According to DFT-PBE, TaLi₂ in Cmmm (remark: doubtful: it includes the strain energy of another functional's geometry) has an enthalpy of formation of 0.41 eV/atom. According to optB88-vdW, AuCuSn₈ in C222 has an electronic DOS in a window of about ±0.2 eV centered on the Fermi energy of 0.457 states/eV per atom. At the TPSS level, Ti5S8 in C2/m shows an electronic DOS in a window of about ±0.4 eV centered on the Fermi energy of 0.562 states/eV per atom. According to DFT (LDA), corundum-type In₂O₃ has an enthalpy of formation of -1.80 eV/atom. Experimentally, it has a formation enthalpy of -925.92 kJ/mol (α, 298 K).